Calculations on sternbergite (AgFe2S3) (Cmce) with r2SCAN meta-GGA yield an average on-site plus induced spin moment μs per Fe of 3.81 Bohr magnetons.

With r2SCAN meta-GGA, we obtain for Zr6PtBi2 (P-62m) a computed band gap including spin-orbit coupling of 0.00 eV.

Calculations on half-Heusler MnPtSn (F-43m) with r2SCAN meta-GGA yield a colour parameter L* of 63, an a* value of -6, a CIELAB yellow-blue coordinate b* of -11 and a chroma (C*ab) of 13.

With r²SCAN+rVV10, we obtain for Mn2TaSe6 (C2/m) a PDOS(EF) of manganese 3d orbitals per eV per atom of Mn of 0.32, a PDOS(EF) of tantalum 5d orbitals per eV per atom of Ta of 0.57 and a PDOS(EF) of selenium 4p orbitals per eV per atom of Se of 0.26.

Calculations on Sc2Ru5B2Sb (P4/mbm) with r2SCAN meta-GGA yield an atomic volume of 13.7 Å3/atom.

With r2SCAN meta-GGA, we obtain for Li6Gd2UN6 (P-31m) an incompressibility of 118 GPa.

With r²SCAN+U, we obtain for KPbCeCl6 (P-31c) a computed min. direct gap of 2.18 eV and a computed band gap including spin-orbit coupling of 2.09 eV.

Calculations on SrNbO3 (Imma) with r2SCAN meta-GGA yield a PDOS(EF) of strontium 4d orbitals per eV per atom of Sr of 0.042, a PDOS(EF) of niobium 4d orbitals per eV per atom of Nb of 1.00 and a PDOS(EF) of oxygen 2p orbitals per eV per atom of O of 0.055.

With r2SCAN meta-GGA, we obtain for YHfCu6 (Pmm2) an incompressibility of 113 GPa.

With r2SCAN meta-GGA, we obtain for Y3MgRh8 (R3m) a spectral width of the indefinite-permittivity range of 0.00 eV and a ⟨ε2^inter⟩ (800–2500 nm) of 60.

Calculations on TlAg2PtBr8 (P-1) with r²SCAN+rVV10 yield a plasma energy of 1.56 eV, a r.m.s. Fermi speed of 3.37 ×10⁵ m/s, a λ × ρ0 of 70.8 ×10⁻¹⁶ Ω m², a minimum plasma frequency of 0.37 eV, a highest plasma frequency ωp in any direction of 2.64 eV and a resistivity × MFP along the best axis of 24.8 ×10⁻¹⁶ Ω m².

With r²SCAN+rVV10, we obtain for C36H24N6O8S4Zn2 (P-1) a mh* along a of 4.1 m0.

With r2SCAN meta-GGA, we obtain for antiperovskite Lu3InN (Pm-3m) a PDOS(EF) of lutetium 5d orbitals per eV per atom of Lu of 0.58, a PDOS(EF) of lutetium 4f orbitals per eV per atom of Lu of 0.002, a PDOS(EF) of indium 5s orbitals per eV per atom of In of 0.001, a PDOS(EF) of indium 5p orbitals per eV per atom of In of 0.011 and a PDOS(EF) of nitrogen 2p orbitals per eV per atom of N of 0.030.

With r2SCAN meta-GGA, we obtain for Zn2GaO2N (Cmc21) a mh* along b of 1.4 m0, a mh* (∥ c) of 2.0 m0 and a mh* along a of 2.7 m0.

With r²SCAN+rVV10, we obtain for Ni2TiS3 (P21/m) a DOS at the Fermi level of 0.45 per eV per atom.

Calculations on C13H12BrN3O4 (Cc) with r²SCAN+rVV10 yield a computed min. direct gap of 2.89 eV.